{"formula": "hydroxylated m-ZrO2(001) (7.5 bridging OH nm⁻²) after exchange of 3.7 OH nm⁻² for F", "case": "1.07 nm^2 surface supercell", "xc": "r²SCAN+rVV10", "mean Bader charge before the modification (surface Zr bonded to 1 F of the added atoms) [e]": 2.66, "mean Bader charge after the modification (surface Zr bonded to 1 F of the added atoms) [e]": 2.68, "mean length of the intact back bonds to O before the modification (surface Zr bonded to 1 F of the added atoms) [Å]": 2.139, "mean length of the intact back bonds to O after the modification (surface Zr bonded to 1 F of the added atoms) [Å]": 2.137}
{"formula": "bare rutile SnO2(110) after adsorption of 14.0 H per nm²", "case": "1.29 nm^2 surface supercell", "xc": "r²SCAN+rVV10", "remark": "a rebuilt layer, which a real surface needn't reach; electrons probably enter the slab's conduction band, so it's sensitive to the cell and method; sensitive to the slab's thickness", "mean Bader charge before the modification (surface O bonded to 1 H of the added atoms) [e]": -1.24, "mean Bader charge after the modification (surface O bonded to 1 H of the added atoms) [e]": -1.29, "mean length of the intact back bonds to Sn before the modification (surface O bonded to 1 H of the added atoms) [Å]": 2.015, "mean length of the intact back bonds to Sn after the modification (surface O bonded to 1 H of the added atoms) [Å]": 2.177}
{"formula": "fluorine-modified NiSi(010) (initially bare, 28.3 adsorbed F/nm², Pnma indexing with b as the smallest lattice constant)", "case": "1.13 nm^2 surface supercell", "xc": "r²SCAN+rVV10", "remark": "a rebuilt layer, which a real surface needn't reach; the starting surface has a lower form", "mean Bader charge before the modification (lifted surface Si bonded to 4 F of the added atoms) [e]": 0.29, "mean Bader charge after the modification (lifted surface Si bonded to 4 F of the added atoms) [e]": 3.40}
{"formula": "originally bare (1-102) face of alpha-Al2O3 with 1.6 oxygen atoms removed per square nanometer and 2 F put in place of each", "case": "1.22 nm^2 surface supercell", "xc": "r²SCAN+rVV10", "remark": "a rebuilt layer, which a real surface needn't reach", "mean Bader charge before the modification (surface Al bonded to 1 F of the added atoms) [e]": 2.59, "mean Bader charge after the modification (surface Al bonded to 1 F of the added atoms) [e]": 2.60, "mean length of the intact back bonds to O before the modification (surface Al bonded to 1 F of the added atoms) [Å]": 1.909, "mean length of the intact back bonds to O after the modification (surface Al bonded to 1 F of the added atoms) [Å]": 1.884}
{"formula": "initially clean, unterminated 4H-SiC(11-20) after adsorbing 3.7 nm⁻² of S", "case": "1.07 nm^2 surface supercell", "xc": "r²SCAN+rVV10", "mean Bader charge before the modification (surface Si bonded to 1 S of the added atoms) [e]": 2.75, "mean Bader charge after the modification (surface Si bonded to 1 S of the added atoms) [e]": 2.65, "mean length of the intact back bonds to C before the modification (surface Si bonded to 1 S of the added atoms) [Å]": 1.794, "mean length of the intact back bonds to C after the modification (surface Si bonded to 1 S of the added atoms) [Å]": 1.888}